Simulation summary

With DFT (r2SCAN), we obtain for cubic Laves phase LaFe2 a volume of 18 Å³ per atom.